DFT results

At the ωB97M-V//ωB97X-D3(BJ) level, the gas-phase dissociation AsH2(NHtBu)⁺ → AsH(NHtBu) + H⁺ (remark: not checked against measurements; the ion is at best metastable) shows a 0 K dissociation energy of 8.37 eV.
According to scalar-relativistic CCSD(T), an isolated neutral Li–Cl atom pair (lowest state found, referenced to the free atoms) (remark: not checked against measurements) has a potential energy of interaction with the atoms 1.5 Å apart of -2.070 eV.
According to rev-vdW-DF2, the reaction Ta((CH3)3CN)(N(CH3)2)(NH2)* → Ta((CH3)3CN)(NH2)* + N(CH3)2* on N-terminated ε-TaN(10-11) (remark: this method missed its lab check) has a forward barrier E$_{a}$,fwd, referenced to the adsorbed reactant of 0.90 eV.
At the HISS level, a near-interface N dangling bond with three Ga back bonds for SiO$_{2}$ on polar-oriented GaN (0.8 Å into the GaN from interface 2, the N face, (000-1), of GaN against SiO2, total charge 0, reaction: N• + H2 → N-H + H) (remark: one path at one site in one model; not checked against measurements) shows a ΔE$_{TS}$ vs. DB⁰ + H$_{2}$(g) of 0.71 eV, an energy of the reaction-path end point relative to the neutral dangling bond and H$_{2}$ at infinite separation of -0.14 eV and a reaction energy ΔE$_{r}$ with non-interacting reactants and non-interacting products of -0.42 eV.
At the scalar-relativistic ωB97M-V level, an isolated neutral Ga–Lu atom pair (lowest state found, referenced to the free atoms) (remark: not checked against measurements) shows a potential energy of interaction with the atoms 0.8 Å apart of 439.3 eV, a potential energy of interaction with the atoms 0.9 Å apart of 265.8 eV, a potential energy of interaction with the atoms 1 Å apart of 166.1 eV, a potential energy of interaction with the atoms 1.1 Å apart of 105.8 eV, a potential energy of interaction with the atoms 1.2 Å apart of 68.31 eV and a potential energy of interaction with the atoms 1.3 Å apart of 44.65 eV.
At the r2SCAN-D4//ωB97X-D3(BJ) level, the fragmentation of gaseous GeCl(OH)$_{3}$ into GeCl(OH)$_{2}$ and OH⁻ upon electron capture (remark: not checked against measurements) shows a thermochemical threshold at 0 K of 2.51 eV.
According to RPBE//r2SCAN+rVV10, the reaction Zr* + 4 F* + SiBr4(g) → Zr vacancy + ZrF3Br(g) + SiFBr3(g) at a top Zr atom (originally bonded to 6 F) on β-ZrF$_{4}$ ($\bar{1}$11) surface (surface area of 1.80 nm² per cell) (remark: r2SCAN+rVV10 missed its lab check on which materials etch) has an overall reaction energy, normalised to the number of atoms removed of 0.30 eV.
At the optB88-vdW//rev-vdW-DF2 level, H elimination from adsorbed cyclo[CH(SiH)CHCHCHCH] to adsorbed cyclo[CH(Si)CHCHCHCH] plus adsorbed H on the Si-terminated NiSi$_{2}$(111) surface (remark: not checked against measurements) shows a reaction energy E$_{rxn}$, non-interacting separate adsorbates of 0.11 eV.